Calculated properties

formula	system	method	remark	result
N-vacancy defect near the interface between Al2O3 and GaN(0001)	1.5 Å into the GaN from interface 1, the Ga face, (0001), of GaN against Al2O3, at a site bonded to 4 Ga	TASK	one site in one model; one charge is only metastable; not converged with the cell's size; the same calculation in HSE06 missed its lab check	energy of the -1/-2 transition level relative to the valence-band edge of GaN 3.80 eV; energy of the -1/-3 transition level relative to the valence-band edge of GaN 3.80 eV; energy of the -2/-3 transition level relative to the valence-band edge of GaN 3.79 eV
N-Ga3 dangling bond near the polar GaN/Si3N4 interfaces	1.0 Å into the GaN from interface 2, the N face, (000-1), of GaN against Si3N4	HISS	one site in one model; a metastable level in HSE06; the defect moves or rebonds away from this site; a nearby site is lower; a lower state of another sort isn't counted; the same calculation in HSE06 failed its lab check on Si and SiC	energy of the +1/0 transition level relative to the valence-band edge of GaN 2.07 eV; energy of the 0/-1 transition level relative to the valence-band edge of GaN 1.29 eV
an N vacancy near the interface of SiO2 on GaN(1-100)	1.8 Å into the GaN from interface 2, at a site bonded to 4 Ga	HISS	one site in one model; the defect moves or rebonds away from this site; a charge may be bound only by the small cell; the same calculation in HSE06 missed its lab check	energy of the +2/+1 transition level relative to the valence-band edge of GaN 0.72 eV
an N vacancy near the interface of pseudomorphic Al0.25Ga0.75N on GaN(0001)	4.2 Å into the GaN from interface 1, the Ga face, (0001), of GaN against Al0.25Ga0.75N, at a site bonded to 4 Ga	TASK	one site in one model; one charge is only metastable; the same calculation in HSE06 missed its lab check	energy of the +3/+1 transition level relative to the valence-band edge of GaN -0.03 eV; energy of the +2/+1 transition level relative to the valence-band edge of GaN -0.11 eV